Simulation summary

At the LAK on r2SCAN geometries level, a Zn atom (neighbours O at 1.93, 1.93, 2.00 and 2.00 Å; nearest metal Zn at 2.82 Å; 2.71 Å from the defect) at an O vacancy holding two H (charge +1; as two H on metals; the missing O was bonded to 4 Zn; nearest metals Zn at 1.7 Å, Zn at 2.0 Å, Zn at 2.5 Å, Zn at 3.2 Å and Zn at 3.5 Å) in amorphous indium zinc oxide with an atomic In:Zn ratio of 1:3 (remark: a learned potential made the glass; the structure isn't a minimum in HSE06; the isotropic part lacks core polarization; this form is never the stable one in HSE06) shows an isotropic ⁶⁷Zn hyperfine coupling of -9.9 MHz, a principal ⁶⁷Zn hyperfine value (smallest in size) of -9.4 MHz, a principal ⁶⁷Zn hyperfine value (middle in size) of -9.6 MHz and a principal ⁶⁷Zn hyperfine value (largest in size) of -10.8 MHz.
At the r2SCAN meta-GGA level, a bismuth-on-silicon substitution (Bi_Si) in beta-carborundum (q = +1) shows a distance from Bi to C (the 4 nearest C) of 2.15 Å and a stretching force constant between Bi and C (the 4 nearest C) of 12.9 eV/Å².
According to r2SCAN+rVV10, WF6 adsorbed on hydroxylated monoclinic HfO2(001) with 7.6 × 10¹⁴ bridging OH per cm² (adsorbed without dissociation, 0.95/nm²) has a shortest bond from adsorbate F to surface Hf of 2.18 Å, a shortest bond from adsorbate W to surface O of 1.92 Å, a shortest hydrogen bond (O-H···F, from the surface's H to the acceptor) of 1.68 Å and a largest change in W-F bond length on adsorption of 0.242 Å.
At the r2SCAN+rVV10 level, the reaction Mo(CO)6 → Mo(CO)5* + CO on Si(100)-(2×1) surface with one OH and one H per dimer and all OH groups aligned on one side of the row (1.18 nm² supercell) shows a length of the new Mo-O bond in the product of 2.29 Å.
According to r2SCAN with a full core hole, an O atom (neighbours Zn at 1.87 Å (which has 3 O), In at 2.09 Å (5 O), In at 2.10 Å (5 O)) in amorphous InGaZnO4 with a low mass density of 4.75 g cm⁻³ (pristine structure from quench run 4, 1 eV line broadening, absolute energy scale set by the measured peak of ZnO) (remark: such values missed their lab check; a learned potential made the glass) has an onset of the O K-edge absorption (where the cross-section reaches 0.25 Mb) of 531.15 eV, a centroid of the O K-edge absorption (over 528 to 548 eV) of 538.41 eV, a peak energy of the O K-edge absorption (1st of 4 peaks) of 532.2 eV, a peak energy of the O K-edge absorption (2nd of 4 peaks) of 534.5 eV, a peak energy of the O K-edge absorption (3rd of 4 peaks) of 539.4 eV and a peak energy of the O K-edge absorption (4th of 4 peaks) of 541.2 eV.
According to r2SCAN+rVV10, Sc-substituted wurtzite AlN (41.7% cation-site substitution) ((0001) film, εxx = εyy = -1%, single SQS cell (Al28Sc20N48), single ferroelectric domain) (remark: not checked against measurements) has a piezoelectric constant e31 of -0.78 C/m², a piezoelectric constant e15 of -0.28 C/m² and a piezoelectric constant e31,f of a clamped film of -2.50 C/m².
According to r2SCAN meta-GGA, tetragonal pentamolybdenum trisilicide (r2SCAN-relaxed structure) has a ballistic conductance per area (across the (001) plane) of 0.432 ×10¹⁵ S/m², a ballistic conductance per area (across the (100) plane) of 0.496 ×10¹⁵ S/m², a ballistic conductance per area (across the (110) plane) of 0.464 ×10¹⁵ S/m², a ballistic conductance per area (across the (101) plane) of 0.449 ×10¹⁵ S/m² and a ballistic conductance per area (across the (111) plane) of 0.456 ×10¹⁵ S/m².
According to r2SCAN+rVV10, wurtzite GaN with Mg on 18.8% of the cation sites and compensating vacancies on 6.25% of the N sites (stress-free, one quasi-random Ga39Mg9N45 cell) has a mean Born effective charge of Ga (perpendicular to c) of 2.51 e, a mean Born effective charge of Ga (along c) of 2.68 e, a mean Born effective charge of Mg (perpendicular to c) of 1.84 e, a mean Born effective charge of Mg (along c) of 1.90 e, a mean Born effective charge of N (perpendicular to c) of -2.55 e and a mean Born effective charge of N (along c) of -2.70 e.
At the HSE06 hybrid DFT level, a titanium-on-zirconium substitution (Ti_Zr) in monoclinic zirconium(IV) oxide (P21/c, No. 14) (charge -2, spin 1, about C1 symmetry, nucleus: O with 3 Zr at 2.11 to 2.20 Å and 1 Ti at 2.26 Å, 2.26 Å from the atom with the most spin) shows a net p spin on the atom (in its PAW sphere) of 0.003 electrons.
According to r2SCAN meta-GGA, an O atom (bonded to 3 In; to 4 In without the defect; 2.93 Å from the defect) at an O vacancy holding one H (charge +1; as H on metal; the missing O was bonded to 3 In; nearest metals In at 2.0 Å, In at 2.3 Å, In at 2.4 Å, In at 3.1 Å and In at 3.6 Å) in amorphous multicomponent oxide with In, Ga and Zn cations in a mole ratio of 10:1:1 (remark: such values missed their lab check; a learned potential made the glass) has a quadrupole coupling C_Q of ¹⁷O of 2.74 MHz and a field-gradient asymmetry η of 0.83.
According to PBEsol + Boltzmann transport with a constant mean free path, Y6Pt13Ga4 (Im-3m, No. 229) (r2SCAN-relaxed structure) (remark: not checked against measurements) has a transverse orbital magnetoresistance Δρ/ρ (averaged over three axes, with field times mean free path at 100 T nm) of 2.8 %, a transverse orbital magnetoresistance Δρ/ρ (averaged over three axes, with field times mean free path at 1000 T nm) of 59 %, a longitudinal orbital magnetoresistance Δρ/ρ (averaged over three axes, with field times mean free path at 100 T nm) of 1.3 % and a longitudinal orbital magnetoresistance Δρ/ρ (averaged over three axes, with field times mean free path at 1000 T nm) of 25 %.
According to HSE06 ΔSCF on HSE06+D3(BJ) geometries, an O atom (bonded to 1 H at 0.97 Å and 1 Hf at 1.92 Å with an angle of 131°; 1.2 Å into the amorphous HfO2 from the interface) in a stack of a-HfO2 on monolayer WSe2 (remark: atoms' shifts narrowly missed their lab check; one small model of the interface) has a core-level O 1s binding-energy shift (relative to the mean line inside the amorphous HfO2) of -0.21 eV.
According to LAK on r2SCAN geometries, an H atom (neighbours In at 1.73 Å (which has 4 O); nearest O at 2.37 and 2.69 Å) at an O vacancy holding two H (charge 0; as two H on metals; the missing O was bonded to 1 In, 1 Ga and 2 Zn; nearest metals Zn at 2.0 Å, Zn at 2.0 Å, Ga at 2.5 Å, In at 2.8 Å and Zn at 3.1 Å) in amorphous multicomponent oxide with In, Ga and Zn cations in a mole ratio of 2:1:2 (remark: such values missed their lab check, which had only other elements; a learned potential made the glass; includes a lasting rearrangement of the glass) has a quadrupole coupling C_Q of ²H of 0.062 MHz and a field-gradient asymmetry η of 0.08.
At the RPBE level, substitutional Pd solute on the Co site at the core of a basal-slip ⟨a⟩ edge dislocation in cobalt metal (P63/mmc, No. 194) (Burgers vector b = 1/3⟨11-20⟩, dislocation line ∥ ⟨1-100⟩, glide plane (0001), defect spacing along the line 8.7 Å) shows a distance from Pd to its nearest atom (at the core) of 2.53 Å, a Löwdin charge of Pd (at the core) of -0.02 e, a Hirshfeld moment of Pd (at the core) of 0.27 μB, a distance of its best site from the core's centre of 4.3 Å and an excess Voronoi volume of its best site in the clean core of 6.7 %.
At the HSE06 on r2SCAN geometries level, an O atom (bonded to 1 Ga and 2 Zn; to 1 Ga and 3 Zn without the defect; 3.51 Å from the defect) at an O vacancy holding one H (charge -1; as H on metal; the missing O was bonded to 4 Zn; nearest metals Zn at 1.5 Å, Zn at 1.7 Å, In at 2.1 Å, Zn at 2.7 Å and Zn at 3.3 Å) in amorphous multicomponent oxide with In, Ga and Zn cations in a mole ratio of 1:1:4 (remark: such values missed their lab check; a learned potential made the glass; it may ionize in a larger cell; metals trap two of the electrons, and in HSE06 such forms are almost never as stable as charge +1) shows a quadrupole coupling C_Q of ¹⁷O of 4.06 MHz.
According to PBEsol ΔSCF on r2SCAN geometries, an O atom (bonded to 4 Hf at 2.14 to 2.81 Å and 1 Ta at 2.16 Å; 2.0 Å into the amorphous HfO2 from the electrode's outer plane) in a stack of metal-insulator-metal stack (amorphous HfO2, TaN(001) electrodes) (remark: atoms' shifts narrowly missed their lab check; one small model of the interface; the oxide's binding energies are probably too high) has a core-level O 1s binding energy (from the Fermi level, calibrated to one measured line) of 531.18 eV.
At the LC-ωPBE-D3(BJ)/SMD//B3LYP-D4 with no outer waters level, the complexation reaction [ReO3(OH)(H2O)] + H2O2 ⇌ [ReO2(O2)(OH)(H2O)] + H2O in aqueous medium (ligand, in any protonation state: peroxide) (remark: not checked against measurements, and ωB97M-V/SMD's mean absolute error on binding constants is 8.1 log units) shows a log10 of the equilibrium constant at 25 °C of -4.3.
At the HISS level, a C dangling bond (backed by three C, a C on a Si site of the top layer) near the interface of SiO2 on the polar faces of 4H-SiC (model 4) (0.9 Å into the 4H-SiC from interface 1, the Si face, (0001), of 4H-SiC against SiO2, total charge 0, reaction: C-H + H2O → C-OH + H2) (remark: one path at one site in one model; the products have a lower arrangement; not checked against measurements) shows an energy of the final state relative to the neutral passivated site alone and H2O in the gas of 3.21 eV.
According to ωB97M-V//ωB97X-D3(BJ), the gas-phase dissociation Ni(acac)2⁺ → Ni(acac)⁺ + acac (acac: acetylacetonato) (remark: not checked against measurements; a ground state's spin is unsure; spin-contaminated) has a dissociation energy at 0 K of 3.13 eV.
According to RPBE//r2SCAN+rVV10, an inhibitor layer of methanethiol (bound by MeSH → CH3S* + ½ H2) on bare Mo(110) (1.54 nm² cell) (remark: r2SCAN+rVV10 missed its lab check on layers' densities and losses; its electronic state is in doubt) has a reaction energy per added molecule (from 0 to 0.7 per nm²) of -1.87 eV, a reaction energy per added molecule (from 0.7 to 1.3 per nm²) of -1.81 eV, a reaction energy per added molecule (from 1.3 to 2.6 per nm²) of -1.79 eV, a reaction energy per added molecule (from 2.6 to 3.3 per nm²) of -1.79 eV, a reaction energy per added molecule (from 3.3 to 4.6 per nm²) of -1.47 eV and a reaction energy per added molecule (from 4.6 to 5.2 per nm²) of -0.97 eV.
According to r2SCAN on r2SCAN+rVV10 geometries, the reaction B-C + HF → B-F + H-C of one molecule with one B-C bond in a-SiBCN (8 at.% H, Si28B24N54C8H10 supercell) (single typical site: bond length 1.61 Å, B under attack with 2 N and 1 C neighbors, departing C with 1 B and 3 Si neighbors at 102°, 110° and 132° to the bond) (remark: the same calculation in r2SCAN+rVV10 missed its lab check on reaction energies; the glass is a bond-switching model; this glass's gap and easiest reactions may be those of defects) has a reaction energy (from the free gas and the empty glass, negative if favourable) of -0.97 eV.
At the DFT (PBEsol) level, Al-substituted rutile TiO2 (8-f.u. supercell, 2 Al_Ti, 1 oxygen vacancy) (most stable candidate in the search, +2% biaxially strained (100) layer with P1 symmetry, rutile prototype axes) (remark: not checked against measurements; undoped rutile TiO2 comes out much too soft; includes local shifts around the defects) shows a mean polar displacement of Ti along a of 0.045 Å, a mean polar displacement of Ti along b of 0.051 Å and a mean polar displacement of Ti along c of 0.064 Å.
According to PBEsol on HSE06 geometries, a Si dangling bond (backed by three Si, a centre of the Pb family) with added OH (charge 0; 0.3 Å into the Si from the interface; nearest its centre are O at 0.5 Å, H at 1.0 Å and Si at 1.3 Å) in a stack of SiO2 on Si(001) (model 3) (remark: atoms' shifts narrowly missed their lab check; one small model of the interface; includes a wider rearrangement of the stack; atoms move off their sites) has an initial-state Si 2p binding-energy shift caused by the defect (one atom 3.5 Å from the defect's centre) of -0.08 eV, an initial-state Si 2p binding-energy shift caused by the defect (one atom 3.6 Å from the defect's centre) of 0.44 eV, an initial-state O 1s binding-energy shift caused by the defect (one atom 3.6 Å from the defect's centre) of -0.09 eV, an initial-state Si 2p binding-energy shift caused by the defect (one atom 3.8 Å from the defect's centre, the lower in value of 2 sorts there) of -0.27 eV, an initial-state Si 2p binding-energy shift caused by the defect (one atom 3.8 Å from the defect's centre, the higher in value of 2 sorts there) of 0.32 eV and an initial-state O 1s binding-energy shift caused by the defect (one atom 3.8 Å from the defect's centre) of -0.09 eV.
According to transition-state theory on rev-vdW-DF2//r2SCAN+rVV10, the reaction N-H* + Ru(tmm)(CO)3 → N-Ru(CO)3(tmm·H)* (Ru(tmm)(CO)3 = tricarbonyl(trimethylenemethane)ruthenium) at a full inhibitor layer of butylamine (bound by BuNH2 → C4H11N*; 1.7 per nm²), less one molecule per cell, on a-Si3N4 with an areal density of 4.3 per nm² for NH2 and 4.3 per nm² for NH (supercell area 1.16 nm², p_gas = 10 Pa) (remark: not checked against measurements; a lower path may exist; from a constrained structure, not a true saddle; its edge-sharing tetrahedra may be unusually reactive; one patch of a glass that a learned potential made; the product can fall back, so it assumes a further step that takes 1 s; the slab has a lower form; the true top may be higher; with estimated vibrations) has a log10 of the net rate per site in s⁻¹, ignoring competing reactions (150 °C) of -13.9, a log10 of the net rate per site in s⁻¹, ignoring competing reactions (250 °C) of -13.8 and a log10 of the net rate per site in s⁻¹, ignoring competing reactions (350 °C) of -13.8.
At the rev-vdW-DF2 level, an ordered monolayer of the alkyne C14H26 (R-C≡CH → RCC* + ½ H2, R = dodecyl) on bare Cu(111) surface (4.55 × 10¹⁴ molecules/cm², 1 per cell) shows a number of gauche bonds in the tails of 0 per cell, a mean number of bonds to the surface of 3 per molecule and a mean bond length from the molecule's C to the surface's Cu of 2.04 Å.
According to r2SCAN + spin-orbit coupling + a Boltzmann size-effect model, cubic Laves phase Al2Lu (Fd-3m, No. 227) (monocrystalline, zero surface specularity, mean over crystallographic orientations) (remark: not checked against measurements; its bulk resistivity comes from a calculation that missed its lab check) has a thin-film resistivity at 295 K (5 nm thick) of 35.6 μΩ cm, a thin-film resistivity at 295 K (10 nm thick) of 28.3 μΩ cm, a thin-film resistivity at 295 K (20 nm thick) of 24.5 μΩ cm and a thin-film resistivity at 295 K (50 nm thick) of 22.2 μΩ cm.
At the ωB97M-V/SMD//B3LYP-D4 level, the aqueous cleavage of the Si-O bond of Si(CH=CH2)(OH)2-OSiH3 (a cluster model of a low-k film or a silane's monolayer) by water (helped by H3PO4) (3 added explicit waters, c(etchant) = 1 mol/L, along the associative path) (remark: this method missed its lab check) shows a Gibbs energy barrier at 25 °C (largest rise from the reactants or any minimum reached first) of 90.4 kJ/mol, a log10 of the Eyring rate per bond in s⁻¹ (25 °C, 1 mol/L of etchant) of -3.0 and a log10 of the second-order Eyring rate constant per bond in L mol⁻¹ s⁻¹ (25 °C, dilute limit) of -3.0.
At the rev-vdW-DF2 level, AlF adsorbed on Al/Co-terminated CoAl(110) (surface cell area 0.91 nm²) shows a work function (9.9 per nm²) of 4.73 eV, a mean Bader charge per adsorbate (9.9 per nm²) of 0.53 e, a work function (11.0 per nm²) of 4.77 eV, a mean Bader charge per adsorbate (11.0 per nm²) of 0.59 e, a work function (12.1 per nm²) of 4.89 eV and a work function (13.2 per nm²) of 4.57 eV.
At the r2SCAN meta-GGA level, tungsten silicide (I4/mmm, No. 139) (C11b-type structure, uniaxially strained normal to (100), without Poisson contraction) (remark: not checked against measurements; approximate; only a few wavevectors were tested) shows a true stress at the first instability (by a soft phonon) of 43.3 GPa and an engineering tensile strain at the first instability of 15.3 %.
At the HSE06 ΔSCF on r2SCAN+rVV10 geometries level, a C atom (in C6H16N, which has no bond to the surface; bonded to 3 H and C; one of 3 alike) of reacted NEt3 (turned into C6H16N (with H from the slab, with no bond to the surface)) on amorphous SiO2 with 4.1 OH per nm² (coverage 0.69 per nm²) (remark: not checked against measurements; one small patch, and a learned potential made the glass; the surface is metastable, as it has a lower form; other products may be lower) shows a core-level C 1s binding-energy shift (relative to C bonded to 3 H and C in gaseous NEt3) of 0.50 eV.
According to r2SCAN + harmonic transition-state theory, nitrogen diffusing interstitially in titanium disilicide (Fddd, No. 70) (along the fastest diffusion axis [010], indexed with a shortest and c longest) (remark: not checked against measurements) has a log10 of the diffusivity in m²/s (100 °C) of -19.7, a log10 of the diffusivity in m²/s (400 °C) of -13.7, a log10 of the diffusivity in m²/s (800 °C) of -10.9, an activation energy of diffusion (Arrhenius slope at 400 °C) of 1.00 eV and a log10 of the diffusion prefactor D0 in m²/s (400 °C) of -6.2.
At the HSE06 (partly with r2SCAN force constants) + T-matrix and Boltzmann transport level, a lithium-on-indium substitution (Li_In) in c-diindium trioxide (indium site of C2 point symmetry, charge q = -2, scattering from mobile carriers omitted, [defect] = 1 × 10²⁶ m⁻³) (remark: the same calculation in r2SCAN missed its lab check on dopants that give free carriers; the defect's scattering is probably a little low; the change in the bonds probably reaches beyond the atoms calculated; rough, as an atom is too loosely held to be harmonic) shows a lattice thermal conductivity at 300 K (with only the defect's force-constant change) of 8.89 W/(m K).